First-principles data

According to HISS, a slab cut parallel to the (100) plane of FeCo₄Ge (thickness ≈ 15 Å, indices referred to the ordered cell, Pt substituted for the outermost Co) has a density of states within about 0.2 eV of the Fermi level of 0.231 states/eV per atom, a spin polarisation near the Fermi level of -11.81 % and a largest spin moment on one atom of 3.313 μB. According to LDA, the orthorhombic Nb₂W₂Mo (010) surface in Fmm2 (slab thickness = 6.8 Å) has a density of states within about 0.2 eV of the Fermi level of 1.033 states/eV per atom. At the mBEEF level, a slab cut parallel to the (010) plane of TaPt₂Si₃ (roughly 9 angstroms thick, using the ordered phase's crystallographic axes) shows a density of states within about 0.2 eV of the Fermi level of 0.389 states/eV per atom. At the r2SCAN+rVV10 level, the orthorhombic Hf₆MnZn₅ (001) surface in Immm (slab thickness = 13.7 Å) shows a density of states within about 0.2 eV of the Fermi level of 0.678 states/eV per atom.